{"compound": "Sr3Ga2N4", "space_group": "#52", "system": "hole-type charge carriers", "method": "r²SCAN+SOC", "highest power factor over relaxation time (600 K) [×10¹⁰ W/(m K² s)]": 18}
{"compound": "barium trimolybdate", "space_group": "#14", "system": "hole-type charge carriers", "method": "r²SCAN+SOC", "remark": "The holes are so heavy that they may hop rather than move in bands, which the calculation assumes", "highest power factor over relaxation time (300 K) [×10¹⁰ W/(m K² s)]": 3.9}